DFT results

Ni3Fe2Mn [Pmmm, No. 47] by MEAM (force field) -> G_Hill 56.20 GPa, modulus of elasticity (Hill average) 152.2 GPa
NbTi2N3 [Immm, No. 71] by MACE-MPA-0 (machine-learned potential) -> G_Hill 128.8 GPa, modulus of elasticity (Hill average) 332.9 GPa
NbTaScYO8 [P2, No. 3] by MACE-MPA-0 (machine-learned potential) -> G_Hill 46.76 GPa, modulus of elasticity (Hill average) 125.8 GPa, highest zone-center phonon frequency of the computed cell 783.0 cm⁻¹, ν_VRH 0.345, longitudinal sound velocity vl (polycrystalline) 5.806 km/s, transverse sound velocity vt of the polycrystalline aggregate 2.823 km/s
PbZn3LaSi [P6_3/mmc, No. 194] by PET-OMat-S (machine-learned potential) -> G_Hill 10.98 GPa, modulus of elasticity (Hill average) 30.98 GPa, highest zone-center phonon frequency of the computed cell 197.9 cm⁻¹, ν_VRH 0.411, longitudinal sound velocity vl (polycrystalline) 3.174 km/s, transverse sound velocity vt of the polycrystalline aggregate 1.232 km/s